Calculated properties

formula, symmetry, method, remark, result
monoclinic Ga4Co2Sc3, "C2/m, No. 12", r²SCAN, "metallic, and in good metals electrons carry most of the heat", bulk over shear modulus 1.74; longitudinal sound speed 5.30 km/s; transverse sound speed 3.02 km/s; mean sound speed 3.36 km/s; Debye temperature 390 K; minimum lattice thermal conductivity 0.96 W/(m K)
tetragonal Cu2TmGe2, "I4/mmm, No. 139", r²SCAN, -, elastic constant (C11) 190 GPa; elastic constant (C12) 66.7 GPa; elastic constant (C13) 80.1 GPa; elastic constant (C33) 198 GPa; elastic constant (C44) 68.7 GPa; elastic constant (C66) 50.0 GPa
trigonal Cr2PdTe6, "P-31m, No. 162", r2SCAN+rVV10, -, nearest neighbours (Cr–Te) 2.70 Å; nearest neighbours (Pd–Te) 2.71 Å
hexagonal Ru6MgAs4, "P-6m2, No. 187", r²SCAN, -, interband ε2 (3 eV) 15; interband ε2 (5 eV) 11
monoclinic Cu2Te3, "C2/m, No. 12", r2SCAN+rVV10, -, mean Bader basin volume (Cu) 13.8 Å³; mean Bader basin volume (Te) 29.0 Å³
tetragonal W2Fe3Sr5O15, "I4/m, No. 87", r2SCAN+U, -, mean Bader basin volume (Sr) 15.8 Å³; mean Bader basin volume (Fe) 7.8 Å³; mean Bader basin volume (W) 8.4 Å³; mean Bader basin volume (O) 12.7 Å³
CaYMn2O6, Pmc21, r2SCAN+U, -, "electrons per atom (filled shells, Y 4d) 1.1; band centre from the Fermi level (filled shells, Y 4d) -4.35 eV; electrons per atom (filled shells, Mn 3d) 4.9; band centre from the Fermi level (filled shells, Mn 3d) -4.68 eV; electrons per atom (filled shells, O 2p) 5.1; band centre from the Fermi level (filled shells, O 2p) -3.81 eV"
monoclinic PdCu3O6, "P2/m, No. 10", r²SCAN, -, nearest neighbours (Cu–O) 1.76 Å; nearest neighbours (Pd–O) 1.98 Å